Co4AlSi3Ge4 (space group I-42m) was studied in LAK (remark: doubtful: it includes the strain energy of another functional's geometry), where its energy of mixing from CoSiGe and CoAlGe in the P4/nmm structure equals -9.508 meV/atom.